First-principles data

We ran r2SCAN meta-GGA on orthorhombic NdIrInAl₃Ga [Fmmm] (remark: not the ground state; doubtful: it includes the strain energy of another functional's geometry) and found that its enthalpy of mixing ΔH_mix from the P4/mmm end members NdIrInGa₄ and NdIrInAl₄ is 8.226 meV atom⁻¹.